Computed values

With r²SCAN, we obtain for the nickel indium carbide Ni3InC (space group Pm-3m) a lowest ω_opt(Γ) (< 0 if imaginary) of 142.0 1/cm.